Computed values

Au9CuAg2 in Cmmm, no. 65 was studied in EAM (force field), where its volume equals 16.5 Å³ per atom.